DFT results

| crystal | symmetry | functional | result |
|---|---|---|---|
| BaRu6O12 | P4/n | DFT (r2SCAN) | formation energy -1.37 eV per atom |
| monoclinic AgSCN | - | DFT (r2SCAN) | shear modulus 8 GPa; Young's modulus 22 GPa |